compound & space group & functional & remark & electron effective mass [m_e] \\
\hline
PtGaS & P21 & GGA-PBEsol & doubtful: the gap is so narrow that the bands may be inverted & 0.48 \\
monoclinic AlSr$_2$GeAs & P2$_1$/m & HISS & - & 0.41 \\